Compound & Case & Functional & Remark & Result \\
\hline
gaseous Cu(MeCp)2 & name: bis(methylcyclopentadienyl)copper & ωB97M-V//ωB97X-D3(BJ) & not checked against measurements; the double hybrid and the other functionals disagree & vertical electron detachment energy of the anion 2.77 eV \\
gaseous Cr(CO)4(NCMe) & name: (acetonitrile)tetracarbonylchromium & PBE0-D3(BJ)//ωB97X-D3(BJ) & not checked against measurements & vertical detachment energy of the rearranged negative ion 2.02 eV \\
gaseous FeI(CO)3 & name: tricarbonyliodoiron & CCSD(T)//ωB97X-D3(BJ) & not checked against measurements; a ground state's spin is unsure; spin-contaminated; probably a little low, as the bonds to iodine come out too short & vertical electron detachment energy of the anion 3.11 eV \\
gaseous BMe3(SMe2) & name: (dimethyl sulfide)trimethylboron & r2SCAN-D4//ωB97X-D3(BJ) & not checked against measurements; the ion is at best metastable & vertical detachment energy (VDE) of the anion as a loosely bound fragment complex 2.80 eV \\